Computed values

compound, symmetry, case, theory, result
Sr2ZrPbO6, "R3, no. 146", -, PBEsol, modulus of rigidity (Hill average) 58.46 GPa; Young's modulus E in the Hill approximation 152.8 GPa; stiffness matrix element C11 249.1 GPa; stiffness matrix element C12 116.8 GPa; stiffness matrix element C13 86.13 GPa; stiffness matrix element C33 155.5 GPa
Sc4AsP2Te, "Cmmm, no. 65", -, PBEsol, B_0 93 GPa
hexagonal PdTe, -, -, r2SCAN, lowest optical-branch frequency at the BZ center (negative for an imaginary mode) 72.82 cm-1
TaRuPt4, "F-43m, no. 216", -, MACE-MPA-0 (machine-learned potential), modulus of rigidity (Hill average) 93.56 GPa; Young's modulus E in the Hill approximation 249.9 GPa; stiffness matrix element C11 373.2 GPa; stiffness matrix element C12 193.4 GPa; stiffness matrix element C44 96.09 GPa; Voigt-Reuss-Hill Poisson ratio ν_VRH 0.336
PbCd2Hg2Se5, "I-4m2, no. 119", -, r2SCAN+SOC, ΔH_f -0.47 eV/atom
CaAu2Si, "R-3m, no. 166", -, optB86b-vdW, D(E) averaged from about 0.2 eV below to about 0.2 eV above E_F 0.402 states/eV per atom; mean Fermi speed 7.944 10⁵ m/s
CuPt-ordered InAlP2, -, at 1 GPa, GFN1-xTB (tight binding), average volume per atom 23.5 Å³/atom
Cu4Zr2Se5S, Cm, -, r2SCAN, electron effective mass 0.80 m_e